{"compound": "Ta2VC3(131)", "space_group": "C2/m", "method": "r2SCAN", "surface energy γ [J m⁻²]": 1.57}
{"compound": "BaCaFe2O5(102)", "space_group": "P4/mmm", "method": "r2SCAN+U", "surface energy γ [J m⁻²]": 1.29}
{"compound": "Be3GePN5", "space_group": "Pna21", "system": "(100) surface", "method": "r2SCAN", "surface energy γ [J m⁻²]": 2.00}
{"compound": "AlNbO3(10-13)", "space_group": "P-62m", "method": "r2SCAN", "remark": "may be polar", "surface energy γ [J m⁻²]": 2.11}
{"compound": "PdSe2O5(310)", "space_group": "C2/c", "method": "r2SCAN+rVV10", "surface energy γ [J m⁻²]": 0.30}
{"compound": "CaLaLuHfO6(001)", "space_group": "Pc", "method": "r2SCAN", "surface energy γ [J m⁻²]": 1.35}
{"compound": "TiZnGa2(001)", "space_group": "Pmma", "method": "r2SCAN", "surface energy γ [J m⁻²]": 1.39}
{"compound": "SmRu2Si2(116)", "space_group": "I4/mmm", "method": "LDA", "surface energy γ [J m⁻²]": 2.09}
{"compound": "LuCuS2(101)", "space_group": "Pnma", "method": "r2SCAN", "surface energy γ [J m⁻²]": 0.58}
{"compound": "Ta5CN4(10-11)", "space_group": "P-6m2", "method": "r2SCAN", "surface energy γ [J m⁻²]": 3.00}
{"compound": "PtP4F12(111)", "space_group": "I-43m", "method": "r2SCAN+rVV10", "surface energy γ [J m⁻²]": 0.12}
{"compound": "Na2Zr7N10(001)", "space_group": "C2/m", "method": "r2SCAN", "surface energy γ [J m⁻²]": 1.03}
{"compound": "orthorhombic bismuth orthotantalate(101)", "method": "r2SCAN", "surface energy γ [J m⁻²]": 0.84}
{"compound": "GdAsO3", "space_group": "Pnma", "system": "(010) surface", "method": "r2SCAN", "surface energy γ [J m⁻²]": 0.61}
{"compound": "Zn3Al6SiP4Se8(010)", "space_group": "P2", "method": "r2SCAN", "surface energy γ [J m⁻²]": 0.49}
{"compound": "PaIrSi(210)", "space_group": "F-43m", "method": "r2SCAN", "remark": "may be polar", "surface energy γ [J m⁻²]": 1.49}
{"compound": "Mg2TeS(120)", "space_group": "Pna2_1", "method": "r2SCAN+rVV10", "surface energy γ [J m⁻²]": 0.55}
{"compound": "LaMgSn(112)", "space_group": "Pnma", "method": "r2SCAN", "surface energy γ [J m⁻²]": 0.84}
{"compound": "CuCd26Se26Br(110)", "space_group": "F-43m", "method": "r2SCAN", "surface energy γ [J m⁻²]": 0.37}
{"compound": "Zn24S23(10-1)", "space_group": "Pm", "method": "r2SCAN", "remark": "may be polar", "surface energy γ [J m⁻²]": 0.64}
{"compound": "RbLaO(CO3)", "space_group": "P-6m2", "system": "(21-30) surface", "method": "PBEsol", "surface energy γ [J m⁻²]": 0.50}
{"compound": "CsC6O3NH4(110)", "space_group": "P2_1/c", "method": "r2SCAN", "remark": "perhaps lowered by a distortion", "surface energy γ [J m⁻²]": 0.17}
{"compound": "Sc2AsP(111)", "space_group": "P4/nmm", "method": "r2SCAN", "surface energy γ [J m⁻²]": 0.89}
{"compound": "Ca3CrN3", "space_group": "P63/m", "system": "(10-10) surface, no spin", "method": "r2SCAN", "surface energy γ [J m⁻²]": 0.97}